Calculated properties

* AgIn2AsS2 (I-4m2): r2SCAN computed band gap 0.25 eV
* CuAu-type In<sub>0.5</sub>Ga<sub>0.5</sub>As: a calculation of effective masses (r²SCAN on HSE06's structure, without spin-orbit coupling) energy of the lowest opposite-spin conduction state above the conduction band minimum 0.00 eV, energy separation to the next conduction band at the CBM 1.55 eV, minimum splitting between the top two valence bands near the VBM 0.00 eV, hole effective mass in the lightest direction 0.33 m₀, hole effective mass in the heaviest direction 0.40 m₀, abs(E<sub>v</sub>↑ − E<sub>v</sub>↓) 0.00 eV